## Cu2PSe4 (space group I-42m, tetragonal)
anisotropic Eliashberg theory in PBEsol results
superconducting transition temperature from anisotropic Eliashberg theory: 2.6 K

## ZrBH (space group R-3m)
anisotropic Eliashberg theory in PBEsol results
superconducting transition temperature from anisotropic Eliashberg theory: 0.0 K

## Ta2W (space group I4/mmm)
anisotropic Eliashberg theory in PBEsol results
superconducting transition temperature from anisotropic Eliashberg theory: 1.7 K

## AgCuSe2 (space group P-4m2, tetragonal)
anisotropic Eliashberg theory in PBEsol results
superconducting transition temperature from anisotropic Eliashberg theory: 1.2 K

## TiMoB (space group Cmcm)
anisotropic Eliashberg theory in PBEsol results
superconducting transition temperature from anisotropic Eliashberg theory: 0.0 K

## CuBe3 (space group I4/mmm, tetragonal)
anisotropic Eliashberg theory in PBEsol results
superconducting transition temperature from anisotropic Eliashberg theory: 0.4 K

## Pd2CuH2 (space group I4/mmm)
anisotropic Eliashberg theory in PBEsol results
superconducting transition temperature from anisotropic Eliashberg theory: 1.3 K

## Ta4GaC3 (space group R-3m)
anisotropic Eliashberg theory in PBEsol results
superconducting transition temperature from anisotropic Eliashberg theory: 4.1 K

## La2Ga2I (space group P6_3/mmc, hexagonal)
anisotropic Eliashberg theory in PBEsol results
superconducting transition temperature from anisotropic Eliashberg theory: 0.0 K

## YCo2B2 (space group I4/mmm)
anisotropic Eliashberg theory in PBEsol results
superconducting transition temperature from anisotropic Eliashberg theory: 0.0 K

## CuSb3 (space group R-3m, rhombohedral)
anisotropic Eliashberg theory in PBEsol results
superconducting transition temperature from anisotropic Eliashberg theory: 4.0 K

## cubic perovskite ScRh3B
anisotropic Eliashberg theory in PBEsol results
superconducting transition temperature from anisotropic Eliashberg theory: 0.0 K

## Ti6IrPb (space group Pm-3)
anisotropic Eliashberg theory in PBEsol results
superconducting transition temperature from anisotropic Eliashberg theory: 4.7 K

## aurostibite (gold diantimonide)
anisotropic Eliashberg theory in PBEsol results
superconducting transition temperature from anisotropic Eliashberg theory: 0.3 K
expt.: superconducting temperature = 0.58 K

## ScNb3In2C2 (space group P3m1, trigonal)
anisotropic Eliashberg theory in PBEsol results
superconducting transition temperature from anisotropic Eliashberg theory: 0.0 K

## Ba3Sr (space group P6_3/mmc, hexagonal)
anisotropic Eliashberg theory in PBEsol results
superconducting transition temperature from anisotropic Eliashberg theory: 0.3 K